a Cu2InAlO4(11-20) slab in R-3m, #166 (film thickness 4.6 Å) was studied in RPBE+D3, where its E_vac − E_CBM equals 3.90 eV.